Calculations on an O atom (neighbours Zn at 1.90 Å (which has 4 O), Zn at 1.97 Å (4 O), Zn at 2.01 Å (4 O), In at 2.07 Å (5 O); 2.3 Å from the defect) at an O vacancy (charge +2; the missing O was bonded to 2 In and 2 Zn; nearest metals In at 2.2 Å, Zn at 2.3 Å, Zn at 2.5 Å, In at 2.7 Å and Zn at 2.9 Å) in amorphous In-Zn oxide (In:Zn = 1:1) with HSE06 on r2SCAN geometries (remark: such values missed their lab check; a learned potential made the glass; includes a lasting rearrangement of the glass; the sign means little, as η is near 1) yield a NQCC C_Q for ¹⁷O of 1.50 MHz and an asymmetry parameter of the nuclear quadrupole interaction of 0.76. Calculations on an O atom (bonded to 4 In; 3.75 Å from the defect) at an O vacancy holding one H (charge -1; as H on metal; the missing O was bonded to 4 In; nearest metals In at 1.7 Å, In at 1.9 Å, In at 2.6 Å, In at 2.6 Å and In at 4.0 Å) in a-In–Ga–Zn–O with cation ratio In:Ga:Zn = 10:1:1 with HSE06 on r2SCAN geometries (remark: such values missed their lab check; a learned potential made the glass; it may ionize in a larger cell; metals trap two of the electrons, and in HSE06 such forms are almost never as stable as charge +1) yield a NQCC C_Q for ¹⁷O of -3.39 MHz. With HSE06 on r2SCAN geometries, we obtain for an O atom (bonded to 2 Ga and 1 Zn; 3.69 Å from the defect) at an O vacancy holding one H (charge -1; as H on metal; the missing O was bonded to 1 In, 2 Ga and 1 Zn; nearest metals Ga at 1.6 Å, Ga at 1.8 Å, Zn at 2.5 Å, In at 2.8 Å and Ga at 3.3 Å) in a-In–Ga–Zn–O with cation ratio In:Ga:Zn = 2:3:1 (remark: such values missed their lab check; a learned potential made the glass; metals trap two of the electrons, and in HSE06 such forms are almost never as stable as charge +1; the sign means little, as η is near 1) a NQCC C_Q for ¹⁷O of -5.32 MHz. Calculations on an O atom (bonded to 3 Ga; 2.80 Å from the defect) at interstitial H (charge -1; as H on metal; nearest metals Ga at 1.5 Å, Zn at 2.0 Å, Ga at 3.0 Å, Ga at 3.3 Å and Ga at 3.3 Å) in gallium zinc oxide (amorphous, 5 Ga per 1 Zn) with HSE06 on r2SCAN geometries (remark: such values missed their lab check; a learned potential made the glass; usually not the lowest form at this charge; includes a lasting rearrangement of the glass) yield a NQCC C_Q for ¹⁷O of 4.94 MHz.